Calculated properties

| Compound | Space group | System | Theory | Remark | Result |
|---|---|---|---|---|---|
| Sr2Ag | C2/m | (001) surface, 22.5 Å film | GGA-PBEsol | - | average distance from each atom to its closest neighbor 3.106 Å; slab thickness d between the centres of the outermost atoms 21.22 Å; shortest interatomic distance 2.832 Å |
| (110)-oriented monoclinic FrCdI<sub>3</sub> surface | C2/m | d<sub>slab</sub> = 17.4 Å | HSE | - | average distance from each atom to its closest neighbor 3.021 Å; slab thickness d between the centres of the outermost atoms 16.59 Å; shortest interatomic distance 2.711 Å |
| (110)-oriented tetragonal ordered Ta<sub>0.5</sub>Nb<sub>0.5</sub>Mo surface | P4/mmm | d<sub>slab</sub> = 9.0 Å | r²SCAN | - | average distance from each atom to its closest neighbor 2.723 Å; slab thickness d between the centres of the outermost atoms 6.734 Å; shortest interatomic distance 2.698 Å |
| (100)-oriented tetragonal CaHfIr surface | P4/nmm | d<sub>slab</sub> = 6.7 Å | r²SCAN | - | average distance from each atom to its closest neighbor 2.759 Å; slab thickness d between the centres of the outermost atoms 4.476 Å; shortest interatomic distance 2.490 Å |
| (11-20)-oriented rhombohedral AgAl<sub>6</sub> surface | R-3m | d<sub>slab</sub> = 5.7 Å | r²SCAN | - | average distance from each atom to its closest neighbor 2.732 Å; slab thickness d between the centres of the outermost atoms 4.250 Å; shortest interatomic distance 2.680 Å |
| AuAlS2 | P2/c | (010) surface, 14.1 Å film | r²SCAN | - | average distance from each atom to its closest neighbor 2.295 Å; slab thickness d between the centres of the outermost atoms 15.11 Å; shortest interatomic distance 2.266 Å |
| (100)-oriented tetragonal LiAg<sub>3</sub>Cl<sub>4</sub> surface | I-42m | d<sub>slab</sub> = 5.8 Å | HSE | - | average distance from each atom to its closest neighbor 2.350 Å; slab thickness d between the centres of the outermost atoms 5.947 Å; shortest interatomic distance 2.284 Å |
| (11-20)-oriented rhombohedral BaSrPdAl surface | R3m | d<sub>slab</sub> = 11.0 Å | r²SCAN | - | average distance from each atom to its closest neighbor 2.857 Å; slab thickness d between the centres of the outermost atoms 9.483 Å; shortest interatomic distance 2.436 Å |
| (100)-oriented monoclinic RbAgInCl<sub>6</sub> surface | C2 | d<sub>slab</sub> = 6.9 Å | r²SCAN | - | average distance from each atom to its closest neighbor 2.510 Å; slab thickness d between the centres of the outermost atoms 6.096 Å; shortest interatomic distance 2.362 Å |
| Ta2NiGe | P21/m | (010) surface, 5.4 Å film | r²SCAN | - | average distance from each atom to its closest neighbor 2.468 Å; slab thickness d between the centres of the outermost atoms 4.524 Å; shortest interatomic distance 2.402 Å |
| (001)-oriented tetragonal LaRhBN surface | P4/nmm | d<sub>slab</sub> = 7.5 Å | r²SCAN | - | average distance from each atom to its closest neighbor 1.962 Å; slab thickness d between the centres of the outermost atoms 5.060 Å; shortest interatomic distance 1.439 Å |
| Sr<sub>2</sub>CaAg<sub>6</sub> | - | (10-10)-cut slab, thickness ≈ 7 Å, indexed as {11-20} in the underlying hexagonal cell, Cd substituted for the outermost Ag | GGA-PBEsol | - | average distance from each atom to its closest neighbor 2.925 Å; vertical distance between the top and bottom atoms 4.998 Å; distance from a substituted site to the nearest host atom in the film 2.814 Å |
| Cr4Ni | Fmmm | (010) surface, 5.8 Å film | r²SCAN | doubtful: the cells may be in different spin or electronic states, so their differences needn't come from the stated change | average distance from each atom to its closest neighbor 2.401 Å; slab thickness d between the centres of the outermost atoms 4.259 Å; shortest interatomic distance 2.381 Å |
| SrZnRhSn₂ | P4/nmm | (100) facet, 9.1 Å thin film | r²SCAN | - | average distance from each atom to its closest neighbor 2.787 Å; slab thickness d between the centres of the outermost atoms 7.292 Å; shortest interatomic distance 2.579 Å |
| (110)-oriented tetragonal ZrAg<sub>2</sub>In surface | P4mm | d<sub>slab</sub> = 6.8 Å | r²SCAN | - | average distance from each atom to its closest neighbor 2.840 Å; slab thickness d between the centres of the outermost atoms 5.094 Å; shortest interatomic distance 2.761 Å |
| Ba<sub>2</sub>Ag<sub>2</sub>Sn | - | (010)-cut slab, ~13 Å thick, indexed on the ordered crystal's axes, outermost Ag replaced by Zn | GGA-PBEsol | - | average distance from each atom to its closest neighbor 3.015 Å; vertical distance between the top and bottom atoms 11.26 Å; distance from a substituted site to the nearest host atom in the film 2.748 Å |
| (10-10)-oriented trigonal PdAgSn<sub>2</sub> surface | P-3m1 | d<sub>slab</sub> = 10.8 Å | r²SCAN | - | average distance from each atom to its closest neighbor 2.713 Å; slab thickness d between the centres of the outermost atoms 9.383 Å; shortest interatomic distance 2.657 Å |
| (100)-oriented orthorhombic BaY<sub>2</sub>NiO<sub>5</sub> surface | Immm | d<sub>slab</sub> = 5.6 Å | HSE | not the ground state | average distance from each atom to its closest neighbor 2.162 Å; slab thickness d between the centres of the outermost atoms 4.318 Å; shortest interatomic distance 1.905 Å |
| MnPt<sub>2</sub>Al | - | (110)-cut slab, ca. 12 Å thick, outermost aluminum exchanged for zinc | GGA-PBEsol | - | average distance from each atom to its closest neighbor 2.591 Å; vertical distance between the top and bottom atoms 10.65 Å; distance from a substituted site to the nearest host atom in the film 2.636 Å |
| (100)-oriented tetragonal CaMgAg<sub>5</sub> surface | I-4m2 | d<sub>slab</sub> = 7.1 Å | r²SCAN | - | average distance from each atom to its closest neighbor 2.788 Å; slab thickness d between the centres of the outermost atoms 6.119 Å; shortest interatomic distance 2.696 Å |
| (001)-oriented monoclinic Au<sub>2</sub>Pd<sub>3</sub>Sn<sub>2</sub> surface | C2/m | d<sub>slab</sub> = 13.1 Å | r²SCAN | - | average distance from each atom to its closest neighbor 2.721 Å; slab thickness d between the centres of the outermost atoms 11.47 Å; shortest interatomic distance 2.687 Å |
| (010)-oriented monoclinic Pb<sub>3</sub>S<sub>2</sub>Se surface | P2<sub>1</sub>/m | d<sub>slab</sub> = 8.4 Å | r²SCAN | - | average distance from each atom to its closest neighbor 2.755 Å; slab thickness d between the centres of the outermost atoms 6.556 Å; shortest interatomic distance 2.721 Å |
| (010)-oriented rhombohedral ordered Hg<sub>0.4</sub>Zn<sub>0.6</sub>Se<sub>0.8</sub>Te<sub>0.2</sub> surface | R3m | d<sub>slab</sub> = 8.4 Å | HSE | - | average distance from each atom to its closest neighbor 2.496 Å; slab thickness d between the centres of the outermost atoms 7.152 Å; shortest interatomic distance 2.398 Å |
| (10-10)-oriented trigonal ZrNiAuAl surface | P-3m1 | d<sub>slab</sub> = 7.4 Å | r²SCAN | - | average distance from each atom to its closest neighbor 2.538 Å; slab thickness d between the centres of the outermost atoms 6.212 Å; shortest interatomic distance 2.422 Å |